Computed values

When a Zn atom (bonded to 4 O; 3.20 Å from the defect) at an O vacancy holding one H (charge +1; as H on metal; the missing O was bonded to 2 In, 1 Ga and 1 Zn; nearest metals Zn at 2.0 Å, In at 2.1 Å, Ga at 2.3 Å, In at 2.5 Å and Zn at 3.2 Å) in amorphous 3:1:2 indium-gallium-zinc oxide is calculated with r2SCAN (remark: not checked against measurements; a learned potential made the glass; without the cell's charged background, about 0.2 eV higher per unit of positive charge; with the core hole its sign may differ), the initial-state Zn 1s core-level binding energy shift relative to the Zn average in the defect-free film is -0.05 eV and the initial-state contribution to the Zn 1s binding energy shift, referenced to the same atom with no defect present is 0.15 eV.
When a Zn atom (bonded to 5 O; to 4 O without the defect; 2.51 Å from the defect) at an O vacancy holding two H (charge +2; as one H on metal and a hydroxyl; the missing O was bonded to 1 Ga and 3 Zn; nearest metals Ga at 1.9 Å, Zn at 1.9 Å, Zn at 2.1 Å, Zn at 2.8 Å and Zn at 3.3 Å) in amorphous Ga-Zn oxide (Ga:Zn = 1:2) is calculated with r2SCAN (remark: not checked against measurements; a learned potential made the glass; without the cell's charged background, about 0.2 eV higher per unit of positive charge; with the core hole its sign may differ), the initial-state Zn 1s core-level binding energy shift relative to the Zn average in the defect-free film is 0.07 eV and the initial-state contribution to the Zn 1s binding energy shift, referenced to the same atom with no defect present is -0.23 eV.
When a Zn atom (bonded to 3 O; 3.64 Å from the defect) at an O vacancy (charge 0; the missing O was bonded to 1 In and 1 Ga; nearest metals In at 1.6 Å, Ga at 1.6 Å, In at 3.2 Å, Zn at 3.6 Å and Ga at 3.8 Å) in low-density a-InGaZnO4 model with ρ = 4.75 g·cm⁻³ is calculated with r2SCAN (remark: not checked against measurements; a learned potential made the glass; with the core hole its sign may differ), the initial-state Zn 1s core-level binding energy shift relative to the Zn average in the defect-free film is 0.41 eV and the initial-state contribution to the Zn 1s binding energy shift, referenced to the same atom with no defect present is 0.09 eV.
When a Zn atom (bonded to 4 O; 3.63 Å from the defect) at interstitial H (charge +1; as a hydroxyl; nearest metals Ga at 2.3 Å, In at 2.4 Å, Ga at 2.5 Å, Ga at 2.8 Å and In at 3.0 Å) in amorphous 2:1:1 indium-gallium-zinc oxide is calculated with r2SCAN (remark: not checked against measurements; a learned potential made the glass; without the cell's charged background, about 0.2 eV higher per unit of positive charge; with the core hole its sign may differ), the initial-state Zn 1s core-level binding energy shift relative to the Zn average in the defect-free film is 0.40 eV and the initial-state contribution to the Zn 1s binding energy shift, referenced to the same atom with no defect present is 0.08 eV.
When a Zn atom (bonded to 4 O; 2.52 Å from the defect) at an O vacancy holding one H (charge -1; as H on metal; the missing O was bonded to 1 Ga and 3 Zn; nearest metals Ga at 1.7 Å, Zn at 2.0 Å, Zn at 2.7 Å, Zn at 3.1 Å and Zn at 3.2 Å) in amorphous 1:3:6 indium-gallium-zinc oxide is calculated with r2SCAN (remark: not checked against measurements; a learned potential made the glass; it may ionize in a larger cell; metals trap two of the electrons, and in HSE06 such forms are almost never as stable as charge +1; without the cell's charged background, about 0.2 eV higher per unit of positive charge; with the core hole its sign may differ), the initial-state Zn 1s core-level binding energy shift relative to the Zn average in the defect-free film is 0.16 eV and the initial-state contribution to the Zn 1s binding energy shift, referenced to the same atom with no defect present is 0.42 eV.
When a Zn atom (bonded to 4 O; 3.46 Å from the defect) at an O vacancy holding one H (charge +1; as H on metal; the missing O was bonded to 3 In and 1 Zn; nearest metals Zn at 2.0 Å, In at 2.2 Å, In at 2.2 Å, In at 2.7 Å and Zn at 3.3 Å) in a-In-Zn-O (cation ratio In:Zn = 1:1) is calculated with r2SCAN (remark: not checked against measurements; a learned potential made the glass; without the cell's charged background, about 0.2 eV higher per unit of positive charge; with the core hole its sign may differ), the initial-state Zn 1s core-level binding energy shift relative to the Zn average in the defect-free film is -0.32 eV and the initial-state contribution to the Zn 1s binding energy shift, referenced to the same atom with no defect present is -0.06 eV.
When a Zn atom (bonded to 4 O; 3.52 Å from the defect) at an O vacancy (charge +2; the missing O was bonded to 2 In and 2 Zn; nearest metals In at 2.1 Å, Zn at 2.6 Å, Zn at 2.6 Å, In at 2.7 Å and Zn at 3.2 Å) in a-In-Zn-O (cation ratio In:Zn = 1:3) is calculated with r2SCAN (remark: not checked against measurements; a learned potential made the glass; includes a lasting rearrangement of the glass; without the cell's charged background, about 0.2 eV higher per unit of positive charge; with the core hole its sign may differ), the initial-state Zn 1s core-level binding energy shift relative to the Zn average in the defect-free film is -0.31 eV and the initial-state contribution to the Zn 1s binding energy shift, referenced to the same atom with no defect present is -0.27 eV.
We ran r2SCAN on a Zn atom (bonded to 4 O; 3.65 Å from the defect) at an O vacancy (charge 0; the missing O was bonded to 1 In and 4 Zn; nearest metals Zn at 1.7 Å, Zn at 1.7 Å, In at 2.3 Å, Zn at 2.3 Å and Zn at 2.4 Å) in amorphous In-Zn oxide (In:Zn = 1:5) (remark: not checked against measurements; a learned potential made the glass; it may ionize in a larger cell; with the core hole its sign may differ) and found that its initial-state Zn 1s core-level binding energy shift relative to the Zn average in the defect-free film is -0.04 eV and its initial-state contribution to the Zn 1s binding energy shift, referenced to the same atom with no defect present is -0.09 eV.
When a Zn atom (bonded to 3 O; to 4 O without the defect; 3.22 Å from the defect) at an O vacancy (charge 0; the missing O was bonded to 1 In, 1 Ga and 1 Zn; nearest metals Zn at 1.5 Å, Ga at 1.7 Å, In at 2.7 Å, Zn at 3.2 Å and Zn at 3.4 Å) in amorphous 5:1:6 indium-gallium-zinc oxide is calculated with r2SCAN (remark: not checked against measurements; a learned potential made the glass; it may ionize in a larger cell; with the core hole its sign may differ), the initial-state Zn 1s core-level binding energy shift relative to the Zn average in the defect-free film is 0.64 eV and the initial-state contribution to the Zn 1s binding energy shift, referenced to the same atom with no defect present is 0.21 eV.
We ran r2SCAN on a Zn atom (bonded to 4 O; 3.23 Å from the defect) at an O vacancy holding one H (charge +1; as H on metal; the missing O was bonded to 3 Ga; nearest metals Ga at 1.7 Å, Ga at 2.0 Å, Ga at 2.7 Å, Zn at 3.2 Å and Zn at 3.2 Å) in a-Ga-Zn-O (cation ratio Ga:Zn = 1:1) (remark: not checked against measurements; a learned potential made the glass; without the cell's charged background, about 0.2 eV higher per unit of positive charge; with the core hole its sign may differ) and found that its initial-state Zn 1s core-level binding energy shift relative to the Zn average in the defect-free film is 0.29 eV and its initial-state contribution to the Zn 1s binding energy shift, referenced to the same atom with no defect present is -0.09 eV.
When a Zn atom (bonded to 4 O and 1 H; to 4 O without the defect; 1.94 Å from the defect) at interstitial H (charge -1; as H on metal; nearest metals Zn at 1.5 Å, Zn at 1.9 Å, Zn at 2.3 Å, In at 2.7 Å and Zn at 3.3 Å) in amorphous 2:1:2 indium-gallium-zinc oxide is calculated with r2SCAN (remark: not checked against measurements; a learned potential made the glass; usually not the lowest form at this charge; includes a lasting rearrangement of the glass; without the cell's charged background, about 0.2 eV higher per unit of positive charge; with the core hole its sign may differ), the initial-state Zn 1s core-level binding energy shift relative to the Zn average in the defect-free film is -0.25 eV and the initial-state contribution to the Zn 1s binding energy shift, referenced to the same atom with no defect present is -0.08 eV.
When a Zn atom (bonded to 4 O; 3.79 Å from the defect) at interstitial H (charge -1; as H on metal; nearest metals Zn at 1.6 Å, In at 2.1 Å, In at 2.9 Å, In at 3.0 Å and In at 3.1 Å) in amorphous 4:2:3 indium-gallium-zinc oxide is calculated with r2SCAN (remark: not checked against measurements; a learned potential made the glass; usually not the lowest form at this charge; without the cell's charged background, about 0.2 eV higher per unit of positive charge; with the core hole its sign may differ), the initial-state Zn 1s core-level binding energy shift relative to the Zn average in the defect-free film is 0.02 eV and the initial-state contribution to the Zn 1s binding energy shift, referenced to the same atom with no defect present is 0.09 eV.
We ran r2SCAN on a Zn atom (bonded to 4 O; 3.56 Å from the defect) at interstitial H (charge -1; as H on metal; nearest metals Zn at 1.6 Å, In at 2.2 Å, Ga at 2.2 Å, Ga at 3.3 Å and Zn at 3.6 Å) in amorphous 1:2:1 indium-gallium-zinc oxide (remark: not checked against measurements; a learned potential made the glass; usually not the lowest form at this charge; includes a lasting rearrangement of the glass; without the cell's charged background, about 0.2 eV higher per unit of positive charge; with the core hole its sign may differ) and found that its initial-state Zn 1s core-level binding energy shift relative to the Zn average in the defect-free film is 0.31 eV and its initial-state contribution to the Zn 1s binding energy shift, referenced to the same atom with no defect present is 0.06 eV.
When a Zn atom (bonded to 4 O; 3.32 Å from the defect) at interstitial H (charge -1; as H on metal; nearest metals Zn at 1.7 Å, In at 2.0 Å, Zn at 2.5 Å, Ga at 3.1 Å and Zn at 3.1 Å) in amorphous 1:1:2 indium-gallium-zinc oxide is calculated with r2SCAN (remark: not checked against measurements; a learned potential made the glass; usually not the lowest form at this charge; without the cell's charged background, about 0.2 eV higher per unit of positive charge; with the core hole its sign may differ), the initial-state Zn 1s core-level binding energy shift relative to the Zn average in the defect-free film is -0.07 eV and the initial-state contribution to the Zn 1s binding energy shift, referenced to the same atom with no defect present is 0.01 eV.
We ran r2SCAN on a Zn atom (bonded to 4 O; 2.63 Å from the defect) at interstitial H (charge -1; as H on metal; nearest metals Zn at 1.7 Å, Zn at 1.8 Å, Zn at 2.4 Å, Zn at 2.6 Å and Zn at 2.6 Å) in amorphous 1:1:4 indium-gallium-zinc oxide (remark: not checked against measurements; a learned potential made the glass; usually not the lowest form at this charge; without the cell's charged background, about 0.2 eV higher per unit of positive charge; with the core hole its sign may differ) and found that its initial-state Zn 1s core-level binding energy shift relative to the Zn average in the defect-free film is -0.21 eV and its initial-state contribution to the Zn 1s binding energy shift, referenced to the same atom with no defect present is -0.06 eV.
We ran r2SCAN on a Zn atom (bonded to 4 O; 3.78 Å from the defect) at interstitial H (charge -1; as H on metal; nearest metals Zn at 1.7 Å, Zn at 1.8 Å, In at 2.1 Å, Zn at 3.1 Å and Zn at 3.7 Å) in a-In-Zn-O (cation ratio In:Zn = 1:2) (remark: not checked against measurements; a learned potential made the glass; usually not the lowest form at this charge; without the cell's charged background, about 0.2 eV higher per unit of positive charge; with the core hole its sign may differ) and found that its initial-state Zn 1s core-level binding energy shift relative to the Zn average in the defect-free film is -0.18 eV and its initial-state contribution to the Zn 1s binding energy shift, referenced to the same atom with no defect present is -0.29 eV.